| crystal | space group | case | theory | remark | result |
|---|---|---|---|---|---|
| isolated W adatom at a close-packed step edge of Pt(100) | - | - | DFT (PBEsol) | the same calculation in r2SCAN+rVV10 missed its lab check on barriers; the adatom is metastable, as it's lower once it enters or rearranges the surface | hop barrier for an adatom attached at the step's foot, moving along the step 1.200 eV; step-edge crossing barrier for a downward hop, referenced to the adatom at the upper edge 2.355 eV; E_a for step descent by exchange (initial state at the upper step edge) 0.126 eV |
| Ge₄Se₃S | P1̄, #2 | interstitial Si atom, ordered alloy, at the chemical-potential limit that minimizes the defect formation energy, μ_Si = -1.06 eV referenced to the element | r2SCAN+rVV10 with HSE06 band edges | a lower state may be missing; not checked against measurements | formation energy with the Fermi level at midgap 2.92 eV |